DFT results

| compound | system | functional | remark | result |
|---|---|---|---|---|
| wurtzite Al₀.₇₅Sc₀.₂₅N doped with 2.08% Lu on the cation sites | zero stress, one Al₃₅Sc₁₂LuN₄₈ special quasirandom structure (SQS) | HSE06 hybrid DFT | - | static permittivity perpendicular to c (at fixed strain) 8.99; static permittivity along c (at fixed strain) 12.00 |
| 3-cation-layer free-standing (0001) slab of hexagonal wurtzite ZnO (P63mc) | bare, faces named by its polarization as cut | one-shot HSE06 on r²SCAN+rVV10 orbitals and geometries | not checked against measurements; the film left that phase as it relaxed, and what it became depends on the search; the k-mesh can miss a band edge | ionisation energy (polarization's positive face) 6.42 eV; ionisation energy (polarization's negative face) 6.43 eV; electron affinity (polarization's positive face) 3.25 eV; electron affinity (polarization's negative face) 3.26 eV; theoretical band gap (counting any surface states) 3.17 eV |
| amorphous InGaZnO4 of low density (5.24 g/cm³) | O atom (bonded to 1 In and 2 Zn at 1.87 to 2.02 Å), defect-free, quenched sample 7 | r2SCAN meta-GGA | such values missed their lab check; a learned potential made the glass | quadrupole coupling C_Q of ¹⁷O 4.68 MHz; field-gradient asymmetry η 0.77 |
| the reaction C2H4* → CH2CH* + H* on Si-terminated Mo3Si(110) | - | RPBE//rev-vdW-DF2 | not checked against measurements | reaction energy (each species adsorbed separately) 0.29 eV |